Computed values

Calculations on Nb2V3Fe (R-3m) with MS1 yield a volume per atom of 14.4 Å³/atom.